First-principles data

Formula & Space group & System & Functional & Remark & γ_surf [J/m²] \\
\hline
AsLu2Te & P63/mmc & (10-10) facet & r²SCAN+rVV10 & - & 1.06 \\
AlAuIn2Li2Pd2Ti3 & I-4m2 & (110) facet & r²SCAN & may be polar & 1.69 \\
Ag2GaZn & Pmm2 & (001) facet & r²SCAN+rVV10 & - & 0.88 \\
O8SiSn6 & F-43m & (111) facet & r²SCAN & - & 0.49 \\
Al4CuSc & P4/mmm & (100) facet & r²SCAN & - & 1.52 \\
GeHf3 & P42/n & (121) facet & r²SCAN & - & 2.11 \\
PbS2 & P-3m1 & (0001) facet & r²SCAN+rVV10 & - & 0.15 \\
AgCd2InSb4 & Pc & (010) facet & r²SCAN & - & 0.36 \\
BrH & Pnma & (011) facet & r²SCAN+D4 & - & 0.08 \\
CuI & C2/m & (40-1) facet & r²SCAN+rVV10 & - & 0.15 \\
ScTiN2 & I41/amd & (001) surface & PBEsol & - & 1.44 \\
CrMgS4Sc & Imma & (121) facet & r²SCAN & may be polar & 0.80 \\
ferroelectric LiO3Ta & R3c & (01-12) facet & r²SCAN & - & 1.07 \\
KSc3Te4 & R-3m & (10-14) facet & r²SCAN & - & 0.46 \\
ScGaO3 & R-3 & (10-17) surface & r²SCAN & - & 1.32 \\
Li2SnTe4Zn & I-4 & (101) facet & r²SCAN+rVV10 & may be polar & 0.44 \\
CaCd3O12Sn2Ti2 & P1 & (110) facet & r²SCAN & - & 1.28 \\
ordered PtSe1.5S0.5 & P-3m1 & (10-18) facet & r²SCAN+rVV10 & - & 0.89 \\
GeS5Sc2 & P-1 & (110) facet & r²SCAN & - & 0.43 \\
Ag4AuSr & P-6m2 & (11-20) facet & r²SCAN & - & 0.86 \\
Hg3Se2S & C2 & (100) surface & r²SCAN+rVV10 & - & 0.32 \\
Sr2Tl & P-62m & (0001) facet & r²SCAN & - & 0.44 \\
Ga8Ge15Sr4 & R3 & (01-12) facet & r²SCAN+rVV10 & - & 0.93 \\
InNaO2 & R-3m & (10-14) facet & r²SCAN & - & 0.79 \\
Cs2MgGeTe4 & Fddd & (001) surface & r²SCAN+rVV10 & - & 0.18 \\
ordered SiTe0.5S1.5 & P2221 & (121) facet & r²SCAN+rVV10 & - & 0.67 \\
BOs3Pa & P63/mmc & (10-10) facet & r²SCAN+rVV10 & - & 3.01 \\
Nb2Ta5 & P6/mmm & (11-21) facet & r²SCAN & - & 2.43 \\
Be2S20Si9 & P-42m & (111) facet & r²SCAN & - & 0.18 \\
epsilon-Cu3Sb & Pmmn & (001) facet & r²SCAN & - & 0.35 \\
akimotoite (MgO3Si) & R-3 & (11-26) facet & r²SCAN & - & 1.34 \\
ZnPo & F-43m & (110) surface & r²SCAN+rVV10 & - & 0.36 \\